Calculations on the reaction MoF6 → MoF5* + F* at a full inhibitor layer of acetylacetone (enol) (bound by Hacac → C5H7O2* + ½ H2; 2.7 per nm²), less one molecule per cell, on W(110) (clean surface) (surface cell area 1.48 nm²) with r2SCAN+rVV10 (remark: not checked against measurements) yield a reaction energy (from the separated reactants to the adsorbed products) of -4.95 eV.
Calculations on [Cu(OH)4]²⁻(aq) (square planar, doublet) with ωB97M-V/SMD//B3LYP-D4 with no outer waters yield an intrinsic atomic orbital charge on Cu of 1.35 e, a mean intrinsic atomic orbital charge per hydroxide ligand of -0.84 e, an intrinsic atomic orbital charge on the most positive H of 0.354 e and a spin population on Cu of 0.69.
With LAK on r2SCAN geometries, we obtain for a Ga atom (bonded to 5 O; 3.47 Å from the defect) at an O vacancy (charge +2; the missing O was bonded to 3 In and 1 Ga; nearest metals Ga at 2.0 Å, In at 2.3 Å, In at 2.5 Å, In at 2.7 Å and In at 3.3 Å) in In-Ga-O in the amorphous phase (In:Ga at. ratio 1:1) (remark: such values missed their lab check; a learned potential made the glass) a quadrupole coupling C_Q of ⁷¹Ga of 17.4 MHz.
With r2SCAN ΔSCF on r2SCAN+rVV10 geometries, we obtain for a surface Si atom (bonded to 3 Co and Si, and to C of the adsorbate; level with the adsorbate-free surface's top heavy atom) beside intact adsorbed HCHO on clean CoSi2(111) surface with Si–Co–Si trilayer termination (surface coverage 0.91 nm⁻²) (remark: its lab check passed, but had no case like this) a core-level Si 2p3/2 binding energy (from the Fermi level, calibrated to one measured line) of 98.96 eV, a core-level Si 2p3/2 binding-energy shift (relative to the substrate's own line) of -0.43 eV, an initial-state part of the Si 2p3/2 shift (relative to the substrate's own line) of -0.32 eV and a final-state (screening) part of the Si 2p3/2 shift (relative to the substrate's own line) of -0.11 eV.
Calculations on the reaction Ir(CH3)(CO)3* + H* → Ir(CO)3* + CH4* on Al/Ir-terminated IrAl(110) with harmonic transition-state theory on RPBE//rev-vdW-DF2 yield a log10 of the forward rate constant in s⁻¹ (200 °C, per site at unit coverages) of 2.0, a log10 of the forward rate constant in s⁻¹ (300 °C, per site at unit coverages) of 3.9, a log10 of the forward rate constant in s⁻¹ (400 °C, per site at unit coverages) of 5.3 and a log10 of the backward rate constant in s⁻¹ (300 °C, per site at unit coverages) of -1.6.
Calculations on antimony-doped 4H-SiC (P6_3mc) containing 1.3×10²¹ cm⁻³ of substitutional Sb_C (2.78% of that sublattice) (neutral dopant in a periodic supercell, hexagonal site with 4 Si neighbors, undoped r2SCAN lattice parameters, 3m site symmetry, without SOC) with LAK on r2SCAN geometries (remark: not checked against measurements; another form is close in energy, and other methods may prefer it; the valence band edge is ill-defined) yield a computed mean energy of the second-lowest impurity band in the gap (above the valence band edge) of 0.42 eV, a computed bottom of the second-lowest impurity band in the gap (above the valence band edge) of 0.060 eV, a computed top of the second-lowest impurity band in the gap (above the valence band edge) of 0.70 eV, a filling of the second-lowest impurity band in the gap of 100 %, a share on Sb of the second-lowest impurity band in the gap of 33 % and a share on Sb's neighbors of the second-lowest impurity band in the gap of 13 %.
Calculations on the gas-phase silylation MoH2Cp2 + Si2H6 → MoH(SiH3)Cp2 + SiH4 with r2SCAN-D4//ωB97X-D3(BJ) (remark: not checked against measurements) yield a reaction enthalpy at 298 K of -29.4 kJ/mol.
Calculations on the reaction N-H* + Ru(tmm)(CO)3 → N-Ru(CO)3(tmm·H)* (Ru(tmm)(CO)3 = tricarbonyl(trimethylenemethane)ruthenium) at a full inhibitor layer of HCOOH (bound by HCOOH + NH2* → CHO2* + NH3; 4.3 per nm²) on amorphous Si3N4 with 4.3 NH2 and 4.3 NH per nm² (1.16 nm² cell, gas at 10 Pa) with transition-state theory on rev-vdW-DF2//r2SCAN+rVV10 (remark: not checked against measurements; from a constrained structure, not a true saddle; its edge-sharing tetrahedra may be unusually reactive; one patch of a glass that a learned potential made; the slab has a lower form; the true top may be higher; with estimated vibrations) yield a Arrhenius activation energy of the reaction from the adsorbed state (250 °C) of 1.45 eV, a log10 of the rate constant of the reaction from the adsorbed state in s⁻¹ (250 °C) of -0.8, a log10 of the reverse rate constant in s⁻¹ (250 °C) of 3.5 and a log10 of the forward rate per site in s⁻¹, ignoring the reverse reaction (250 °C) of -10.1.
Calculations on an O atom (bonded to 1 In, 1 Ga and 1 Zn; 3.34 Å from the defect) at interstitial H (charge -1; as a hydroxyl; nearest metals Ga at 2.5 Å, In at 2.5 Å, Ga at 2.6 Å, Ga at 3.0 Å and Ga at 3.0 Å) in amorphous InGaZnO_x (In/Ga/Zn molar ratio 2/3/1) with DFT (r2SCAN) (remark: such values missed their lab check; a learned potential made the glass; it may ionize in a larger cell; metals trap two of the electrons, and in HSE06 such forms are almost never as stable as charge +1; the sign means little, as η is near 1) yield a quadrupole coupling C_Q of ¹⁷O of 3.60 MHz and a field-gradient asymmetry η of 0.93.
With r2SCAN-D4//ωB97X-D3(BJ), we obtain for the gas-phase dissociation GaMe2(iBu) → GaMe2 + iBu (remark: not checked against measurements) a bond dissociation energy at 0 K of 2.83 eV.
With LAK on r2SCAN geometries, we obtain for a Ga atom (bonded to 4 O; 3.75 Å from the defect) at an O vacancy (charge +2; the missing O was bonded to 1 In, 1 Ga and 1 Zn; nearest metals Zn at 1.7 Å, In at 2.1 Å, Ga at 2.9 Å, Zn at 3.2 Å and Zn at 3.5 Å) in amorphous InGaZnO4 quenched at 270 K/ps (remark: such values missed their lab check; a learned potential made the glass; includes a lasting rearrangement of the glass) a quadrupole coupling C_Q of ⁷¹Ga of 12.2 MHz.
Calculations on the first intermediate (IM1) of the aqueous In(OH)2(H2O)-OIn(OH)2(H2O) + H3PO4 reaction (In–O cleavage, In2O3 cluster model) (3 further explicit waters, etchant at 1 mol/L, a path on which the metal first binds the new group; at this point: with the bond whole and a new group other than water on the metal) with ωB97M-V/SMD//B3LYP-D4 yield a In-O Wiberg bond order (bond to the leaving group) of 0.39, an intrinsic atomic orbital charge on the central In of 1.60 e and an intrinsic atomic orbital charge on the leaving O of -0.91 e.
With ωB97M(2)//PBE0-D3(BJ), we obtain for the gas-phase reaction OCHNCO → NHCO + CO (remark: the same calculation in ωB97M-V missed its lab check on main-group barriers) an activation enthalpy at 298 K (one step) of 227.6 kJ/mol.
With r2SCAN+rVV10, we obtain for one manganese atom on an unsupported 1H-WS2 monolayer with two neighbouring sulfur vacancies on the upper side (at its adsorption site for approach from above) (remark: this method missed its lab check) a height above the sheet's mid-plane of 1.90 Å.
With r2SCAN+rVV10, we obtain for a surface O atom (bonded to Al, and to Si of the adsorbate; accepting an H bond from O; 0.3 Å above the adsorbate-free surface's top heavy atom) beside the adsorbed product of the step O-H* + SiCl4 → O-SiCl3* + HCl on hydroxylated (0001) surface of α-Al2O3 with a bridging OH density of 15.3 nm⁻² (surface coverage 0.73 nm⁻²) (remark: the product may have lower forms) a bond length O-Al of 1.89 Å, a bond length O-Si (to the adsorbate) of 1.58 Å and a hydrogen-bond length from H to its acceptor (accepted from O) of 2.30 Å.
Calculations on the etch step CH2F2(g) → CH2 (on 1 N) + 2 F (each on 1 Al) (CH2F2 breaking its C-F bond) on clean AlN(10-10) surface (cell area 0.93 nm²) with transition-state theory on r2SCAN+rVV10 (remark: not checked against measurements) yield a log10 of the rate of crossing the barrier in s⁻¹ (from the gas at 1 Torr, per free site, 250 °C) of 2.3, a log10 of the rate of crossing the barrier in s⁻¹ (from the gas at 1 Torr, per free site, 600 °C) of 2.2, a log10 of the rate constant of crossing the barrier in s⁻¹ (from the adsorbed state, 25 °C) of -2.0, a log10 of the rate constant of crossing the barrier in s⁻¹ (from the adsorbed state, 250 °C) of 4.4 and a log10 of the rate constant of crossing the barrier in s⁻¹ (from the adsorbed state, 600 °C) of 7.8.